Calculated properties

## gas-phase reaction Ir(MeCp)(chd) + NH3 → Ir(NH2)(chd) + MeCpH, chd: 1,3-cyclohexadiene
PBE0-D3(BJ) results
remark: not checked against measurements; the saddle lies below the separated products; the barrier from the reactants' complex may be much higher
ΔH‡ (298 K), one step, relative to separated reactants: 149.6 kJ/mol
activation entropy ΔS‡ at 298 K and 1 bar, elementary step, referenced to the isolated reactants: -156 J/(mol K)

## the gas-phase reaction Sc(OMe)3 + H2O → Sc(OH)(OMe)2 + MeOH
ωB97M-V//PBE0-D3(BJ) results
remark: not checked against measurements; the saddle lies below the separated products; the reactants first form a complex; the barrier from the reactants' complex may be much higher
ΔH‡ (298 K), one step, relative to separated reactants: -67.5 kJ/mol
one-step Gibbs free energy barrier at 298 K and 1 bar relative to the separated reactants: -19 kJ/mol
one-step Gibbs free energy barrier at 500 K and 1 bar relative to the separated reactants: 15 kJ/mol
one-step Gibbs free energy barrier at 700 K and 1 bar relative to the separated reactants: 48 kJ/mol

## gas-phase reaction Mo(NEt2)4 → Mo(NHEt)(NEt2)3 + C2H4
ωB97M-V//PBE0-D3(BJ) results
remark: not checked against measurements
ΔH‡ (298 K), one step: 275.1 kJ/mol
one-step activation free energy at 298 K and 1 bar: 274 kJ/mol
one-step activation free energy at 500 K and 1 bar: 272 kJ/mol
one-step activation free energy at 700 K and 1 bar: 270 kJ/mol

## gas-phase reaction SiBr2I2 → SiBr2 + I2
ωB97M-V//PBE0-D3(BJ) results
remark: this method missed its lab check on main-group barriers; spin-contaminated
enthalpy of activation at 298 K for a single step: 313.0 kJ/mol

## homogeneous gas reaction in which RhCl(CO) oxidatively adds SiH2Cl2 to afford Rh(SiH2Cl)Cl2(CO)
PBE0-D3(BJ)//ωB97X-D3(BJ) results
remark: the same calculation in ωB97M-V missed its lab check on activation energies
H(TS) − H(separated reactants) at 298 K on the triplet (S = 1) surface: 35.8 kJ/mol

## bimolecular gas-phase insertion step SiH2 + RhCl(PF3)2 → Rh(SiH2Cl)(PF3)2
CCSD(T)//ωB97X-D3(BJ) results
remark: the same calculation in ωB97M-V missed its lab check on activation energies; its basis overbinds saddles with such heavy atoms, so the barrier is probably too low
ΔH‡(298 K) relative to separated reactants on the singlet surface: -194.9 kJ/mol

## gas-phase oxygen atom transfer reaction RhCl(CO)2 + N2O → RhOCl(CO)2 + N2
PBE0-D3(BJ)//ωB97X-D3(BJ) results
remark: the same calculation in ωB97M-V missed its lab check on activation energies
ΔH‡(298 K) relative to separated reactants on the singlet surface: 131.8 kJ/mol

## the gas-phase reaction SeH(OiPr) → Se + iPrOH
ωB97M(2)//PBE0-D3(BJ) results
remark: not checked against measurements; the products need a change of spin
ΔH‡ (298 K), one step: 162.3 kJ/mol